O₂Si-back-bonded Si dangling bond near the SiO₂/Si(111) interface, 1.4 Å into the amorphous SiO2 from interface 1, total charge 0, reaction: Si• + HCl → Si-Cl + H
functional: r2SCAN
remark: one path at one site in one model; the released atom ends up bonded, not free; more than one step, with one saddle converged; not checked against measurements
ΔE_TS vs. DB⁰ + HCl(g): 0.48 eV

Ga dangling bond with two As and one O back-bond near the Al₂O₃/cation-terminated In₀.₅Ga₀.₅As(001) interface, 0.5 Å into the In0.5Ga0.5As from interface 1, the upper cation-terminated (001) face of In0.5Ga0.5As against Al2O3, total charge 0, reaction: among the atoms of Ga• + HCl, a step that breaks As-In, In-O, O-Al and Cl-H and forms In-O, In-Cl, Ga-H and Al-O
functional: HISS
remark: one path at one site in one model; a more direct path may be much lower; not checked against measurements
ΔE_TS vs. DB⁰ + HCl(g): 0.47 eV

near-interface Ga dangling bond backed by three N, SiO₂ on the polar faces of GaN, 0.7 Å into the GaN from interface 1, the Ga face, (0001), of GaN against SiO2, total charge 0, reaction: Ga• + HCl → Ga-Cl + H
functional: HISS
remark: one path at one site in one model; the released atom ends up bonded, not free; an end point may not be fully relaxed; more than one step, with one saddle converged; not checked against measurements
ΔE_TS vs. DB⁰ + HCl(g): 1.61 eV